First-principles data

* the reaction Ru(dmpd)2(g) + H2(g) → Ru(s) + 2 Hdmpd(g), Hdmpd: 2,4-dimethyl-1,3-pentadiene, dmpd: 2,4-dimethylpentadienyl: ωB97M(2) with measured sublimation enthalpies (remark: the same calculation in ωB97M-V missed its lab check) reaction enthalpy at 298 K -0.60 eV
* reaction 3 MoO2Br2(g) + 2 Si2H6(g) → Mo(s) + 2 MoOBr3(g) + 4 SiO(g) + 6 H2(g): ωB97M-V with measured sublimation enthalpies (remark: this method missed its lab check) reaction enthalpy at 298 K 2.78 eV
* reaction Ni(EtCp)2(g) + 2/3 Si3H8(g) → NiSi2(s) + 2 cyclo[C(CHCH3)CHCHCHCH](g) + 11/3 H2(g): ωB97M(2) with measured sublimation enthalpies and rev-vdW-DF2's formation energy of the solid (remark: the same calculation in ωB97M-V missed its lab check) reaction enthalpy at 298 K 0.84 eV
* reaction Rh(Me-amd)(CO)2(g) → Rh(s) + CH3NC(CH3)NCH2(g) + 2 CO(g) + 1/2 H2(g), Me-amd: N,N'-dimethylacetamidinate: ωB97M-V with measured sublimation enthalpies (remark: this method missed its lab check) reaction enthalpy at 298 K 1.14 eV
* reaction 3 Ni(iPr-amd)2(g) + AlCl3(g) + 3/2 H2(g) → Ni3Al(s) + 3 HiPr-amd(g) + 3 CH3CHCH2(g) + 3 CH3CCH(g) + 3 CH3CN(g) + 3 HCl(g) + 3 NH3(g), HiPr-amd: N,N'-diisopropylacetamidine, iPr-amd: N,N'-diisopropylacetamidinate: ωB97M-V with measured sublimation enthalpies and rev-vdW-DF2's formation energy of the solid (remark: this method missed its lab check) reaction enthalpy at 298 K 7.88 eV
* reaction 2 WOF4(g) + B2H6(g) → W(s) + WO2F2(g) + 2 BF3(g) + 3 H2(g): ωB97M(2) with measured sublimation enthalpies (remark: the same calculation in ωB97M-V missed its lab check) reaction enthalpy at 298 K -3.66 eV
* deposition of Mo<sub>3</sub>Si(s) from 3 MoI<sub>4</sub>(g), 13 SiCl<sub>4</sub>(g) and 8 H<sub>2</sub>(g) with release of 12 SiCl<sub>3</sub>I(g) and 16 HCl(g): ωB97M-V with measured sublimation enthalpies and rev-vdW-DF2's formation energy of the solid (remark: this method missed its lab check) reaction enthalpy at 298 K 3.27 eV
* reaction Al(CH3CH(CH2)CH3)3(g) + 3 Cu(P(CH3)3)Cp(g) → Cu3Al(s) + 3 CpH(g) + 3 CH3C(CH2)CH3(g) + 3 P(CH3)3(g): CCSD(T) with measured sublimation enthalpies and rev-vdW-DF2's formation energy of the solid reaction enthalpy at 298 K 1.91 eV
* reaction Ti(CH3)2Cp2(g) + 1/3 Si3H8(g) → TiSi(s) + 16/7 CpH(g) + 4/3 H2(g) + 4/7 CH4(g): ωB97M(2) with measured sublimation enthalpies and rev-vdW-DF2's formation energy of the solid (remark: the same calculation in ωB97M-V missed its lab check) reaction enthalpy at 298 K 0.34 eV
* reaction Mo(C6H6)2(g) + 4 SiH3Cl(g) → MoSi2(s) + C6H6(g) + 2 SiCl2(g) + 3 C2H2(g) + 6 H2(g): ωB97M-V with measured sublimation enthalpies and rev-vdW-DF2's formation energy of the solid (remark: this method missed its lab check) reaction enthalpy at 298 K 5.39 eV
* reaction Sc(acac)3(g) + SiH2Cl2(g) → ScSi(s) + 9/4 CH3C(O)CHCCH2(g) + 15/4 CO(g) + 15/4 H2(g) + 2 HCl(g), acac: acetylacetonate: ωB97M(2) with measured sublimation enthalpies and rev-vdW-DF2's formation energy of the solid (remark: the same calculation in ωB97M-V missed its lab check) reaction enthalpy at 298 K 14.40 eV
* the reaction Cu(P(CH3)3)Cp(g) + 1/2 CH3CH2OH(g) → Cu(s) + CpH(g) + P(CH3)3(g) + 1/2 CH3CHO(g): ωB97M-V with measured sublimation enthalpies (remark: this method missed its lab check) reaction enthalpy at 298 K 0.13 eV
* reaction 2 Ni(iPr-amd)2(g) + 1/2 Si2Cl6(g) + 15/2 H2(g) → Ni2Si(s) + 4 CH3CH(CH3)NCHCH3(g) + 4 CH3CHCH2(g) + 3 HCl(g) + 4 NH3(g), iPr-amd: N,N'-diisopropylacetamidinate: ωB97M(2) with measured sublimation enthalpies and rev-vdW-DF2's formation energy of the solid (remark: the same calculation in ωB97M-V missed its lab check) reaction enthalpy at 298 K 0.33 eV
* reaction Co(acac)3(g) + 2/3 Si3H8(g) → CoSi2(s) + 3 CH3CCH(g) + 6 CO(g) + 43/6 H2(g), acac: acetylacetonate: ωB97M(2) with measured sublimation enthalpies and rev-vdW-DF2's formation energy of the solid (remark: the same calculation in ωB97M-V missed its lab check) reaction enthalpy at 298 K 9.77 eV
* reaction Co(CO)4(g) + SiHCl3(g) + H2(g) → CoSi(s) + 4 CO(g) + 3 HCl(g): ωB97M-V with measured sublimation enthalpies and rev-vdW-DF2's formation energy of the solid (remark: this method missed its lab check) reaction enthalpy at 298 K 1.11 eV
* reaction IrCp(CO)2(g) + 1/2 H2(g) → Ir(s) + CpH(g) + 2 CO(g): ωB97M-V with measured sublimation enthalpies (remark: this method missed its lab check) reaction enthalpy at 298 K 0.71 eV
* reaction 13 Al(C2H5)3(g) + 5 Ni(CH2CHCH2)2(g) → Ni5Al3(s) + 10 Al(CH2CHCH2)(C2H5)2(g) + 19/2 C2H4(g) + 19/2 C2H6(g): ωB97M(2) with measured sublimation enthalpies and rev-vdW-DF2's formation energy of the solid (remark: the same calculation in ωB97M-V missed its lab check) reaction enthalpy at 298 K -1.37 eV
* reaction Pt(CH3)2(cod)(g) + 10 O2(g) → Pt(s) + 10 CO2(g) + 9 H2(g), cod: 1,5-cyclooctadiene: ωB97M(2) with measured sublimation enthalpies (remark: the same calculation in ωB97M-V missed its lab check) reaction enthalpy at 298 K -41.17 eV
* the reaction W(CH3)6(g) + 4 SiH3Cl(g) → WSi2(s) + 2 SiCl2(g) + 6 H2(g) + 6 CH3(g): CCSD(T) with measured sublimation enthalpies and rev-vdW-DF2's formation energy of the solid reaction enthalpy at 298 K 7.67 eV
* reaction 5 Mo((CH3)3CN)2(N(CH3)2)2(g) + 3 SiH3CH3(g) → Mo5Si3(s) + 10 CH3C(CH2)CH3(g) + 3 CH3NCH2(g) + 17 HCN(g) + 28 H2(g): ωB97M-V with measured sublimation enthalpies and rev-vdW-DF2's formation energy of the solid (remark: this method missed its lab check) reaction enthalpy at 298 K 25.32 eV
* reaction Ni(iPr-dad)2(g) + Al(CH3)3(g) → NiAl(s) + 4 CH3CH(CH3)NCH2(g) + 2/3 CH3CCH(g) + 1/2 C2H4(g) + 1/6 H2(g), iPr-dad: 1,4-diisopropyl-1,4-diazabutadiene: ωB97M-V with measured sublimation enthalpies and rev-vdW-DF2's formation energy of the solid (remark: this method missed its lab check) reaction enthalpy at 298 K 1.30 eV
* reaction Ni(Me-amd)2(g) + 7/2 CH3OH(g) → Ni(s) + 7/2 CO(g) + 2 N2(g) + 8 CH4(g), Me-amd: N,N'-dimethylacetamidinate: CCSD(T) with measured sublimation enthalpies reaction enthalpy at 298 K -4.18 eV
* reaction TiI4(g) + 3/2 Si2H6(g) → TiSi2(s) + SiI4(g) + 9/2 H2(g): ωB97M(2) with measured sublimation enthalpies and rev-vdW-DF2's formation energy of the solid (remark: the same calculation in ωB97M-V missed its lab check) reaction enthalpy at 298 K -0.79 eV
* the reaction 7 AlH3(N(CH3)3)(g) + 3 [CuI]3(g) → Cu9Al4(s) + 3 AlI3(g) + 7 N(CH3)3(g) + 21/2 H2(g): ωB97M(2) with measured sublimation enthalpies and rev-vdW-DF2's formation energy of the solid (remark: the same calculation in ωB97M-V missed its lab check) reaction enthalpy at 298 K -5.33 eV
* reaction Ti(CH3CH(CH3)O)4(g) + 3 Al(CH3)3(g) → Al3Ti(s) + 4 CH3CHCH2(g) + 5/3 CH3CCH(g) + 4 CO(g) + 73/6 H2(g): ωB97M(2) with measured sublimation enthalpies and rev-vdW-DF2's formation energy of the solid (remark: the same calculation in ωB97M-V missed its lab check) reaction enthalpy at 298 K 15.70 eV
* the reaction 5 Ti(C6H6)2(g) + 3 SiCl4(g) + 6 H2(g) → Ti5Si3(s) + 10 C6H6(g) + 12 HCl(g): ωB97M-V with measured sublimation enthalpies and rev-vdW-DF2's formation energy of the solid (remark: this method missed its lab check) reaction enthalpy at 298 K -1.17 eV
* reaction RuH2(PF3)4(g) + AlH(CH3)2(g) → RuAl(s) + 4 PF3(g) + 1/2 H2(g) + 2 CH4(g): ωB97M-V with measured sublimation enthalpies and rev-vdW-DF2's formation energy of the solid (remark: this method missed its lab check) reaction enthalpy at 298 K -0.85 eV
* reaction Cu(hfac)(cod)(g) + 2 Al(C2H5)3(g) → CuAl(s) + Al(C2H5)2(hfac)(g) + cod(g) + 2 C2H4(g) + 2 C2H6(g), cod: 1,5-cyclooctadiene, hfac: hexafluoroacetylacetonate: ωB97M(2) with measured sublimation enthalpies and rev-vdW-DF2's formation energy of the solid (remark: the same calculation in ωB97M-V missed its lab check) reaction enthalpy at 298 K -1.76 eV
* reaction Cu(hfac)(cod)(g) + 3 [Al(CH3)2Cl]2(g) → CuAl2(s) + Al(hfac)(CH3)2(g) + 3 Al(CH3)Cl2(g) + cod(g) + 7/3 CH3CCH(g) + 35/6 H2(g), cod: 1,5-cyclooctadiene, hfac: hexafluoroacetylacetonate: ωB97M(2) with measured sublimation enthalpies and rev-vdW-DF2's formation energy of the solid (remark: the same calculation in ωB97M-V missed its lab check) reaction enthalpy at 298 K 8.61 eV
* reaction Ni(CH2CHCH2)Cp(g) + 2 SiH3Cl(g) → NiSi(s) + CpH(g) + CH3CHCH2(g) + SiCl2(g) + 2 H2(g): ωB97M(2) with measured sublimation enthalpies and rev-vdW-DF2's formation energy of the solid (remark: the same calculation in ωB97M-V missed its lab check) reaction enthalpy at 298 K 0.69 eV